Simulation summary

HoMg(110) [Pm-3m] deposited on Nb4O5(100) [P42/nmc]
functional: r²SCAN+rVV10
work of separation: 3.29 J/m²
shortest distance across: 1.98 Å
contact potential: -0.46 eV

Hf(0001) coating on HfO2(001) (baddeleyite structure)
functional: r²SCAN+rVV10
remark: this method failed a lab check: a work of adhesion's change between two substrates
work of separation: 2.66 J/m²
work of adhesion (at most twice the metal's surface energy): 2.66 J/m²
contact angle: 77 degrees